Computed values

HSE06+SOC predicts that conduction electrons in Sr(OH)2·H2O [Pmc21] has a thermoelectric power at 300 K and a carrier density of 1e+18 cm⁻³ of -402 μV K⁻¹, a thermoelectric power at 300 K and a carrier density of 1e+19 cm⁻³ of -212 μV K⁻¹ and a thermoelectric power at 300 K and a carrier density of 1e+20 cm⁻³ of -68 μV K⁻¹.

r2SCAN+SOC predicts that holes in Ga2TiO5 [Cmcm] has a thermoelectric power at 300 K and a carrier density of 1e+18 cm⁻³ of 658 μV K⁻¹, a thermoelectric power at 300 K and a carrier density of 1e+19 cm⁻³ of 459 μV K⁻¹, a thermoelectric power at 300 K and a carrier density of 1e+20 cm⁻³ of 264 μV K⁻¹ and a thermoelectric power at 300 K and a carrier density of 1e+21 cm⁻³ of 94 μV K⁻¹.

r2SCAN+SOC predicts that electrons in BaCa(CO3)2 [P21/m] has a thermoelectric power at 300 K and a carrier density of 1e+18 cm⁻³ of -599 μV K⁻¹, a thermoelectric power at 300 K and a carrier density of 1e+19 cm⁻³ of -402 μV K⁻¹, a thermoelectric power at 300 K and a carrier density of 1e+20 cm⁻³ of -217 μV K⁻¹ and a thermoelectric power at 300 K and a carrier density of 1e+21 cm⁻³ of -78 μV K⁻¹.

r2SCAN+SOC gives conduction electrons in Cu2Al2Te3S [C2] a thermoelectric power at 300 K and a carrier density of 1e+18 cm⁻³ of -314 μV K⁻¹, a thermoelectric power at 300 K and a carrier density of 1e+19 cm⁻³ of -139 μV K⁻¹ and a thermoelectric power at 300 K and a carrier density of 1e+20 cm⁻³ of -60 μV K⁻¹.